First-principles data

1. the reaction Pt(acac)2(g) → Pt(s) + 3 C2H2(g) + 4 CO(g) + 4 H2(g), acac: acetylacetonate: ωB97M(2) with measured sublimation enthalpies (remark: the same calculation in ωB97M-V missed its lab check) ΔrH(298 K) 9.26 eV
2. intergranular fluorine diffusion along the Σ3(111)[1-10] symmetrical tilt boundary in fcc iridium: DFT-r2SCAN (remark: this method missed its lab check) relative stability of substitutional F (energy above the lowest-energy F state there) 0.00 eV, energy of the F–vacancy pair on the Ir lattice sites above the F ground-state configuration there 0.10 eV, excess energy of F on an interstitial site over the most favorable F configuration there 2.35 eV
3. a-La2O3, reaction La-O + NH3 → La-NH2 + H-O of one molecule with one La-O bond, at one 2.55 Å bond picked for a low transition state, with the attacked La bonded to 6 O, and the leaving O to 4 La at angles of 89°, 94° and 122° to the bond, at the transition state: r2SCAN+rVV10 (remark: a learned potential made the glass; other bonds change too; the attacked bond doesn't fully break) partial charge of the attacked lanthanum from Bader analysis 2.07 e, Bader effective charge of the departing O atom -1.37 e, QTAIM charge of the molecule's N atom -1.46 e, AIM charge on the hydrogen atom being transferred 0.52 e
4. rhombohedral molybdenum(IV) sulfide, Er-for-Mo substitution: r2SCAN+rVV10 Bader charge on Er for defect charge state q = -1 1.67 e, Bader charge on Er for defect charge state q = -2 1.65 e, Bader charge on Er for defect charge state q = -3 1.62 e
5. orthorhombic antimony(III) selenide (Pnma, No. 62), B-for-Sb substitution, on the 4c site with 6 Se neighbours at a mean 2.95 Å: DD-RSH-CAM (remark: a charge may not be stable; a lower state may be missing) (0/2−) CTL below the CBM 0.09 eV
6. outward B diffusion at RuAl(110) (Al/Ru termination), 1.3 B atoms/nm², from its most stable site 2.15 to 4.3 Å deep to that up to 2.15 Å deep: RPBE + harmonic transition-state theory on rescaled rev-vdW-DF2 geometries and vibrations (remark: not checked against measurements) log10 k (k in s⁻¹) at 200 °C 3.4, log10 k (k in s⁻¹) at 300 °C 5.1, log10 k (k in s⁻¹) at 400 °C 6.3
7. zinc-blende InP (F-43m), Cr on In's site, net spin 3 μB at charge 0 and 4 μB at charge -1: DD-r2SCAN (remark: such values missed their lab check) energy released on relaxing charge state 0 from the equilibrium geometry of charge state -1 to its own 0.19 eV, Huang–Rhys S of the final charge state 0 after a vertical transition at the geometry of charge state -1 13, effective phonon frequency ħΩ for charge state 0 in the 0/-1 configuration coordinate diagram 13 meV, energy released on relaxing charge state -1 from the equilibrium geometry of charge state 0 to its own 0.18 eV, Huang–Rhys S of the final charge state -1 after a vertical transition at the geometry of charge state 0 13, effective phonon frequency ħΩ for charge state -1 in the 0/-1 configuration coordinate diagram 13 meV
8. As replacing one Se atom in isolated 1L pentagonal PdSe2: rev-vdW-DF2 (remark: a lower bound, as the guest's own compounds aren't counted; not checked against measurements) neutral defect formation energy under Se-rich conditions, with μ_As referenced to solid As 0.70 eV, neutral defect formation energy under Pd-rich conditions, with μ_As referenced to solid As 0.51 eV
9. a free-standing (001) film of 2 cation layers cut from tetragonal (P42/nmc) HfO2, indexed on a 3.6 × 3.6 × 5.2 Å cell, with 2 H2O taken up on each face per 25 Å² cell: PBEsol on r2SCAN+rVV10 geometries (remark: not checked against measurements; it may have no barrier to the lower form; sensitive to the arrangement of H; only metastable) vacuum-level difference ΔE_vac between the two sides (absolute value) 0.45 eV
10. gaseous CFClI, name: chlorofluoroiodomethyl radical: G0W0@ωB97X-D3(BJ)//ωB97X-D3(BJ) (remark: not checked against measurements) binding energy of occupied level 1, counted from the highest, with levels of like energy grouped 8.9 eV, binding energy of occupied level 2, counted from the highest, with levels of like energy grouped 10.5 eV, binding energy of occupied level 3, counted from the highest, with levels of like energy grouped 11.0 eV, binding energy of occupied level 4, counted from the highest, with levels of like energy grouped 12.7 eV, binding energy of occupied level 5, counted from the highest, with levels of like energy grouped 13.0 eV, binding energy of occupied level 6, counted from the highest, with levels of like energy grouped 13.6 eV
11. gas-phase dissociative ionization e⁻ + Co(MeCp)(C4H6) → Co(MeCp)⁺ + 1,3-C4H6 + 2 e⁻, ligand: butadiene: ωB97M-V//ωB97X-D3(BJ) (remark: not checked against measurements; the double hybrid and the other functionals disagree) thermochemical reaction threshold ΔE(0 K) 8.83 eV
12. cubic scandium(III) oxide, Zr-for-Sc substitution, charge -1, on the Sc site with 6 O at 2.08 to 2.16 Å, atom: Sc with 6 O at 2.06 to 2.36 Å, 3.4 Å from the defect: r2SCAN ΔSCF (remark: such values missed their lab check, which had only other elements) Sc 2p binding energy shift with respect to the corresponding site in the pristine bulk -1.88 eV, Sc 2p core-level shift with respect to the site-averaged pristine bulk value -1.91 eV, initial-state component of the scandium 2p XPS chemical shift, referenced to the same crystallographic site in the defect-free host -0.78 eV, ΔEB(Sc 2p) due to final-state effects (vs. the same site in the pristine host) -1.10 eV
13. the aqueous cleavage of the Si-H bond of SiH2(SiH3)-H (a cluster model of silicon) by NH2O⁻, 3 further explicit waters, etchant at 1 mol/L, associative path: ωB97M-V/C-PCM//B3LYP-D4 (remark: this method missed its lab check) maximum Gibbs energy rise from the reactants or any minimum to a later transition state at 25 °C 62.8 kJ/mol, base-10 logarithm of the per-bond Eyring rate in s⁻¹ at 25 °C and an etchant concentration of 1 mol L⁻¹ 1.8
14. bare (110) surface of rutile SnO2, etch step *OH + *OH → *O + H2O(g) (H2O forming from OH and a neighbouring OH; once the site has reacted with 2 HF), 1.29 nm² cell: RPBE//r2SCAN+rVV10 (remark: not checked against measurements; a better way to the gas may need less; sensitive to the slab's thickness) desorption energy E_des of the volatile product 1.33 eV
15. flat-constrained layered hexagonal Al0.67Sc0.33N with 4.17% P substitution on the anion sublattice, stress-free, one quasi-random Al32Sc16P2N46 cell: r2SCAN+rVV10 mean atomic charge of Al from Bader analysis 2.50 e, mean atomic charge of Sc from Bader analysis 1.86 e, mean atomic charge of N from Bader analysis -2.30 e, mean atomic charge of P from Bader analysis -1.99 e
16. extra O atom at an interstitial site near the amorphous SiO2/amorphous InGaZnO4 interface, 5.7 Å into the amorphous InGaZnO4 from interface 1, bonded to 1 In + 1 O + 1 Zn at charge +2, bonded to 2 Ga + 1 In + 1 Zn at charge -2: TASK (remark: one site in one model; a metastable level in HSE06; the glass itself may hold the carrier; not converged with the cell's size; an unsure charge correction; its depth differs with its charge; the same calculation in HSE06 missed its lab check) Fermi level above the amorphous InGaZnO4 VBM at which charge states +2 and +1 have equal formation energy 0.26 eV